Computed values

PBEsol predicts that sulfur-site chlorine (Cl(S)) (5-fold site) in Sr2SnS4 [Ama2, No. 40] (6.25% Cl) has a total spin moment per cell of 0.999 μ_B and a max. atomic spin moment ms of 0.254 μ_B.
PBEsol gives a neutral missing aluminum atom (v(Al)) in Ga2AlSb3 [I-4m2, No. 119] (under -1% of biaxial strain in the (001) plane, 30-atom cell) (remark: doubtful) a total spin moment per cell of 0.193 μ_B and a max. atomic spin moment ms of 0.012 μ_B.
PBEsol predicts that a 2D sheet of GeTiO3 has an ionization potential (IP) of 5.71 eV.
PBE+D3 gives a 2D sheet of Bi2Te2Se [R-3m, No. 166] (1 layer) a conduction band minimum below the vacuum level of 4.46 eV.